Compound; Symmetry; Case; Functional; Remark; Work function [eV]
orthorhombic CuAsTe3; Cmc2_1, #36; (0 1 0) surface plane, 9.3 Å film; LDA; doubtful; 4.4
cubic TiRuRhIn; F-43m, #216; (1 1 0) surface plane, 6.6 Å film; r2SCAN+SOC; -; 4.3
trigonal Mg2B; P-3m1, #164; (11-20) surface plane, 6.3 Å film; MGGAC; -; 3.7
hexagonal Mg6AuBi2; P-62m, #189; (10-10) surface plane, 13.2 Å film; HISS; doubtful; 3.8
tetragonal Ba3Mg2Zn; P4/mmm, #123; (1 0 1) surface plane, 11.7 Å film; LDA; -; 1.3
monoclinic V5Mo2; C2/m, #12; (1 0 0) surface plane, 4.5 Å film; PBEsol; -; 3.7
tetragonal Nb5Pd4Au; P4/mmm, #123; (1 1 0) surface plane, 7.9 Å film; PBEsol; -; 4.3
Ga2SbS4; I4/m; (100) surface, 7.2 Å film; PBEsol; -; 5.5